Computed values

At the r2SCAN+rVV10//rev-vdW-DF2 level, the reaction CH3CH2OH* → CH3CHOH* + H* on Mo(110) precovered with 10.7 O per nm² (1.12 nm² cell) (remark: the same calculation in rev-vdW-DF2 missed its lab check on clean surfaces' barriers; the layer has a lower arrangement that the search missed; any barrier to entering the layer is left out) shows a transition-state level on the energy profile, with the gas-phase reactant as zero of -0.07 eV.